At the PBEsol level, a substitutional Sb impurity at the Sn site (Sb(Sn)) in SnGeSi₂O₈ (space group Immm) (sublattice concentration 1/4) shows a lattice parameter a of 5.772 Å, a cell length b of 6.181 Å, a lattice parameter c of 6.330 Å, a ⟨d⟩ from the doped site to its 6 NNs of 2.012 Å and a volume change per atom of 1.123 %.
According to PBE+D3(BJ), Sb substituting for Se in HfSeTe (space group P3m1) (1 in 9) has a lattice parameter a of 3.793 Å, a lattice parameter c of 6.384 Å, a ⟨d⟩ from the doped site to its 3 NNs of 2.837 Å and a volume change per atom of 0.142 %.
According to PBEsol, Cd substituting for Ag in AgNO3 (space group R3c) (12.5% Cd) has a lattice parameter a of 5.016 Å, a lattice parameter c of 17.43 Å, a ⟨d⟩ from the doped site to its 6 NNs of 2.314 Å and a volume change per atom of -0.352 %.
At the r²SCAN level, Br substituting for Se (site 4 of 6) in Cd3HgZnSe5 (space group P1) (1 in 20) shows a lattice parameter a of 7.439 Å, a cell length b of 7.437 Å, a lattice parameter c of 11.38 Å, a ⟨d⟩ from the doped site to its 4 NNs of 2.918 Å and a volume change per atom of 1.722 %.